r²SCAN gives a PrPtSb(10-12) slab (space group P63mc) a surface energy of 0.89 J/m2. r2SCAN+rVV10 predicts that a K7S18Sc15(0001) slab (space group P31m) has a surface energy of 0.15 J/m2.